{"compound": "DyMgRhPb", "space_group": "#216", "method": "DFT (r2SCAN)", "density [g/cm3]": 10.35, "energy above the convex hull of competing phases [meV/atom]": 204}
{"compound": "VOCl2", "space_group": "Imm2", "method": "r2SCAN+U+rVV10", "density [g/cm3]": 3.07, "energy above the convex hull of competing phases [meV/atom]": -46, "experiment": "VOCl2 (Immm): density = 2.88 g/cm³ (293 K, pycnometry)"}
{"compound": "KCu6As3", "space_group": "#8", "method": "DFT (r2SCAN)", "theoretical E_gap [eV]": 0.00}
{"compound": "Mn3Rh4Bi", "space_group": "#229", "method": "r2SCAN+rVV10", "net spin moment [μB per atom]": 1.77}